Task: estimate the harmonic transition-state theory on rev-vdW-DF2 result for H<sub>2</sub>O* + O* → 2 OH* on the Si/Ti-terminated Ti<sub>5</sub>Si<sub>3</sub>(0001) surface (remark: this method missed its lab check on barriers; the program warned about an electronic state; an adsorbed atom has sunk below the surface; the barrier may be too low, as DFT didn't follow the whole path).
Answer: common logarithm of the rate constant of the forward reaction in s⁻¹ per site, at 200 °C and unit coverages 3.5, common logarithm of the rate constant of the forward reaction in s⁻¹ per site, at 300 °C and unit coverages 5.0 and common logarithm of the rate constant of the forward reaction in s⁻¹ per site, at 400 °C and unit coverages 6.0